[HSE06 hybrid DFT] DyTlSe2 (R-3m) (remark: doubtful: the run may have ended in a false, metastable or unconverged electronic or spin state): calculated band gap = 0.00 eV